Calculated properties

compound	symmetry	method	calculated bandgap energy [eV]
BaCr2Te4	P21/m	r²SCAN	0.46
L21 HfCo2Si	-	r²SCAN	0.00